Task: estimate the HSE06 ΔSCF on r2SCAN+rVV10 geometries result for a surface O atom (bonded to Si, and to In of the adsorbate; 0.5 Å below the adsorbate-free surface's top heavy atom; one of 2 alike) beside the adsorbed product of the step O-H* + (O)2InMe* → (O)3In* + CH4 (earlier: InMe3 binds at O-H and loses Me as CH4, then the grafted group loses Me as CH4 to another O-H) on amorphous SiO₂ with a surface OH density of 4.1 nm⁻² (coverage 0.69 per nm²) (remark: its lab check passed, but had no case like this; one small patch, and a learned potential made the glass; the surface is metastable, as it has a lower form; the product may have lower forms).
Answer: core-level O 1s binding energy (from the vacuum level of the adsorbate-free surface, calibrated to one measured line) 537.27 eV and core-level O 1s binding-energy shift (relative to the substrate's own line) -0.89 eV